Calculations on Na2TlPSe4 in #114 with r2SCAN+rVV10 yield a V_zz(P) of -0.28 ×10²¹ V/m², an asymmetry parameter of the electric field gradient at P of 0.00, a V_zz(Se) of 46.8 ×10²¹ V/m² and an asymmetry parameter of the electric field gradient at Se of 0.18.
Calculations on intermetallic Th2Cd3Sn3 in #47 with r²SCAN yield a V_zz(Th) of 3.90 ×10²¹ V/m², an asymmetry parameter of the electric field gradient at Th of 0.47, a magnitude of e²qQ/h at the Th site of 293 MHz and a maximum thorium nuclear quadrupole resonance (NQR) frequency of 84.6 MHz.
Calculations on NaReO2F4 in #113 with r2SCAN+rVV10 yield a V_zz(Na) of 0.48 ×10²¹ V/m², an asymmetry parameter of the electric field gradient at Na of 0.11, a magnitude of e²qQ/h at the Na site of 1.22 MHz, a maximum sodium nuclear quadrupole resonance (NQR) frequency of 0.609 MHz, a V_zz(Re) of 22.9 ×10²¹ V/m² and an asymmetry parameter of the electric field gradient at Re of 0.89.
With r2SCAN+U, we obtain for the calcium iron molybdenum oxide Ca2FeMoO6 in #12 a V_zz(Ca) of -2.72 ×10²¹ V/m², an asymmetry parameter of the electric field gradient at Ca of 0.52, a magnitude of e²qQ/h at the Ca site of 2.68 MHz, a maximum calcium nuclear quadrupole resonance (NQR) frequency of 0.558 MHz, a V_zz(Fe) of 16.2 ×10²¹ V/m² and an asymmetry parameter of the electric field gradient at Fe of 0.11.
Calculations on Sb2As in #12 with r2SCAN+rVV10 yield a V_zz(As) of -3.61 ×10²¹ V/m², an asymmetry parameter of the electric field gradient at As of 0.42, a magnitude of e²qQ/h at the As site of 27.2 MHz and a maximum arsenic nuclear quadrupole resonance (NQR) frequency of 14.0 MHz.
With r²SCAN, we obtain for the calcium rhodium fluoride CaRhF6 in #149 a V_zz(F) of 16.8 ×10²¹ V/m² and an asymmetry parameter of the electric field gradient at F of 0.20.
Calculations on Ta2RhPd in I4/mmm with r²SCAN yield a V_zz(Pd) of -0.83 ×10²¹ V/m², an asymmetry parameter of the electric field gradient at Pd of 0.00, a magnitude of e²qQ/h at the Pd site of 13.3 MHz and a maximum palladium nuclear quadrupole resonance (NQR) frequency of 3.98 MHz.
Calculations on the rubidium ruthenium hydride Rb3RuH7 in #42 with r²SCAN yield a V_zz(Ru) of -9.63 ×10²¹ V/m², an asymmetry parameter of the electric field gradient at Ru of 0.06, a magnitude of e²qQ/h at the Ru site of 107 MHz and a maximum ruthenium nuclear quadrupole resonance (NQR) frequency of 32.1 MHz.
With r²SCAN, we obtain for intermetallic La2MgIn in #47 a V_zz(La) of -9.84 ×10²¹ V/m², an asymmetry parameter of the electric field gradient at La of 0.52, a magnitude of e²qQ/h at the La site of 49.0 MHz, a maximum lanthanum nuclear quadrupole resonance (NQR) frequency of 10.2 MHz, a V_zz(Mg) of 0.73 ×10²¹ V/m² and an asymmetry parameter of the electric field gradient at Mg of 0.10.
Calculations on intermetallic V3RhAu in #107 with r²SCAN yield a V_zz(Rh) of -8.02 ×10²¹ V/m² and an asymmetry parameter of the electric field gradient at Rh of 0.01.
Calculations on intermetallic LiBa2Pd4Bi3 in #115 with r2SCAN+rVV10 yield a V_zz(Li) of 0.12 ×10²¹ V/m², an asymmetry parameter of the electric field gradient at Li of 0.00, a magnitude of e²qQ/h at the Li site of 0.114 MHz, a maximum lithium nuclear quadrupole resonance (NQR) frequency of 0.057 MHz, a V_zz(Ba) of 2.97 ×10²¹ V/m² and an asymmetry parameter of the electric field gradient at Ba of 0.90.
With r²SCAN, we obtain for FeB2 (iron diboride) in #59 a V_zz(Fe) of 1.55 ×10²¹ V/m², an asymmetry parameter of the electric field gradient at Fe of 0.65, a V_zz(B) of -0.63 ×10²¹ V/m², an asymmetry parameter of the electric field gradient at B of 0.22, a magnitude of e²qQ/h at the B site of 0.623 MHz and a maximum boron nuclear quadrupole resonance (NQR) frequency of 0.314 MHz.
With r²SCAN, we obtain for intermetallic SrAgGa2Al in #119 a V_zz(Ga) of -1.75 ×10²¹ V/m², an asymmetry parameter of the electric field gradient at Ga of 0.92, a magnitude of e²qQ/h at the Ga site of 7.25 MHz, a maximum gallium nuclear quadrupole resonance (NQR) frequency of 4.11 MHz, a V_zz(Al) of -1.07 ×10²¹ V/m² and an asymmetry parameter of the electric field gradient at Al of 0.00.
With r²SCAN, we obtain for Sm2Mo2C3 in C2/m a V_zz(Mo) of -5.18 ×10²¹ V/m², an asymmetry parameter of the electric field gradient at Mo of 0.08, a magnitude of e²qQ/h at the Mo site of 2.76 MHz and a maximum molybdenum nuclear quadrupole resonance (NQR) frequency of 0.826 MHz.
With r²SCAN, we obtain for NaMgAl(SO4)3 in R3c a V_zz(Na) of -1.03 ×10²¹ V/m², an asymmetry parameter of the electric field gradient at Na of 0.00, a magnitude of e²qQ/h at the Na site of 2.58 MHz, a maximum sodium nuclear quadrupole resonance (NQR) frequency of 1.29 MHz, a V_zz(Mg) of 0.34 ×10²¹ V/m² and an asymmetry parameter of the electric field gradient at Mg of 0.00.
Calculations on CsLiGeP2 in C2/m with r2SCAN+rVV10 yield a V_zz(Cs) of 12.5 ×10²¹ V/m², an asymmetry parameter of the electric field gradient at Cs of 0.25, a magnitude of e²qQ/h at the Cs site of 1.04 MHz, a maximum cesium nuclear quadrupole resonance (NQR) frequency of 0.221 MHz, a V_zz(Li) of -0.088 ×10²¹ V/m² and an asymmetry parameter of the electric field gradient at Li of 0.37.